Calculations on Al$_{3}$Mn in P$\bar{1}$, #2 with r²SCAN yield a formation enthalpy of -0.13 eV atom⁻¹. In experiments on Al3Mn (phase not stated), the formation enthalpy is -15.3 kcal/mol (298 K).